[DFT-PBE] LaY3O6 (R32), R3 order with 38% unlike pairs (remark: doubtful: it includes the strain energy of another functional's geometry): enthalpy of formation = -3.51 eV atom⁻¹